## ordered InAs$_{0.5}$Sb$_{0.5}$ (No. 156), neutral missing antimony atom, in-plane strain: +1% biaxial, plane: (0001), cell size: 36 atoms, μ$_{i}$ = μ$_{i}$(pure element)
PBE results
remark: doubtful
E$_{f}$: 1.73 eV

## Si$_{3}$GeSn$_{2}$ (No. 44), neutral missing tin atom (next to 2 Si and 2 Sn), 30-atom supercell, elemental reference states
r2SCAN+rVV10 results
remark: doubtful: it includes the strain energy of another functional's geometry
E$_{f}$: 1.49 eV

## TaNbVN$_{3}$ (No. 143), neutral vanadium-on-tantalum antisite, 36-atom supercell, elemental reference states
r2SCAN results
E$_{f}$: 0.55 eV

## alpha-trilithium nitride, neutral lithium self-interstitial, lithium-rich, 32 atoms/cell
PET-OMat-S (machine-learned potential) results
E$_{f}$: 0.59 eV

## BiSb$_{3}$Te$_{6}$, neutral antimony-on-tellurium antisite (site 5 of 6) in a sheet, 20-atom supercell, elemental reference states
LDA results
E$_{f}$: 0.97 eV

## In$_{2}$AlNAs$_{2}$ (No. 44), neutral missing nitrogen atom, 30-atom supercell, elemental reference states
PBEsol results
E$_{f}$: 0.40 eV

## NbWMoSi6 (Imm2), neutral N interstitial, 27-atom cell, from the pure elements
LAK results
remark: doubtful: it includes the strain energy of another functional's geometry
E$_{f}$: 2.42 eV

## ordered WS$_{0.5}$Se$_{1.5}$ (No. 31), neutral sulfur-on-tungsten antisite (next to 6 Se), 24-atom supercell, elemental reference states
r2SCAN+D3(BJ) results
E$_{f}$: 4.99 eV

## GeCrTe3, neutral Cr vacancy in a sheet, 30-atom cell, from the pure elements
MACE-MPA-0 (machine-learned potential) results
E$_{f}$: 1.75 eV

## NaFeN (Cmc21), neutral Na vacancy, under -1% of biaxial strain in the (10-10) plane (on the ordered crystal's own axes), 24-atom cell, from the pure elements
PBE results
E$_{f}$: 0.68 eV

## Ba$_{2}$ZrHfO$_{6}$ (No. 123), neutral barium self-interstitial, 30-atom supercell, elemental reference states
PBEsol results
remark: doubtful
E$_{f}$: 10.59 eV

## RbBiTe$_{2}$ (No. 194), neutral rubidium self-interstitial, 32-atom supercell, elemental reference states
PET-MAD-S 1.6 (machine-learned potential) results
E$_{f}$: 0.22 eV

## NbRu$_{2}$Al (No. 225), neutral missing ruthenium atom, 32-atom supercell, elemental reference states
r2SCAN results
E$_{f}$: 2.88 eV

## W$_{3}$S$_{4}$Se$_{2}$ (No. 156), neutral selenium-on-sulfur antisite (site 4 of 4), 36-atom supercell, elemental reference states
rev-vdW-DF2 results
E$_{f}$: 0.72 eV

## Ba$_{2}$ZrTiO$_{6}$ (No. 225), neutral missing zirconium atom, 40-atom supercell, elemental reference states
PBE results
E$_{f}$: 14.80 eV

## ZrTi3Si3Ge (Pm), neutral Ti vacancy (site 1 of 3), 32-atom cell, from the pure elements
r2SCAN results
remark: doubtful: it includes the strain energy of another functional's geometry
E$_{f}$: 3.19 eV

## InGa2Al3As6 (Pm), neutral Cu interstitial, 24-atom cell, from the pure elements
LDA results
remark: doubtful: it includes the strain energy of another functional's geometry
E$_{f}$: 1.55 eV

## Ti$_{2}$BSn (No. 194), neutral missing boron atom, 32-atom supercell, elemental reference states
PET-OMat-S (machine-learned potential) results
E$_{f}$: 2.22 eV

## W3MoSi8 (Pmmm), neutral W vacancy (site 1 of 2), 24-atom cell, from the pure elements
PET-OMAD-S (machine-learned potential) results
E$_{f}$: 3.45 eV

## Al$_{3}$As$_{2}$Sb (No. 156), neutral arsenic-on-antimony antisite, 54-atom supercell, elemental reference states
PET-MAD-S 1.6 (machine-learned potential) results
E$_{f}$: -0.83 eV

## PtPd$_{2}$ (No. 164), neutral missing platinum atom, palladium-rich, 24 atoms/cell
PET-MAD-S 1.6 (machine-learned potential) results
E$_{f}$: 1.05 eV

## ordered Ge$_{0.875}$Si$_{0.125}$ (No. 156), neutral interstitial fluorine atom, germanium-rich, 32 atoms/cell
PBE results
E$_{f}$: -2.03 eV

## PbSnO$_{3}$ (lead metastannate) (No. 161), neutral tin-on-lead antisite, 30-atom supercell, elemental reference states
PBEsol results
E$_{f}$: 0.23 eV

## In$_{2}$GaSb$_{3}$ (No. 156), neutral gallium-on-indium antisite (site 2 of 2), 24-atom supercell under +2% (0001) biaxial strain ({111} of the parent cubic lattice), pure-element chemical potentials
PBEsol results
E$_{f}$: 0.02 eV